We ran RPBE on r2SCAN geometries on the recoil ejection of SiF2 from the surface of initially bare Si(100), with buckled dimers (p(2×2)), then modified (added F: 10.2 per nm²) (kick along the outward normal to the group SiF2 as a whole, which has 2 Si-Si bonds to the surface and whose Si lies 1.49 Å below the highest atom, 1.18 nm² cell at 0 K) (remark: the same calculation in r2SCAN missed its lab check on differences between elements' cohesive energies) and found that its energy cost of removing a neutral SiF2 group with both fragment and surface held rigid is 2.56 eV.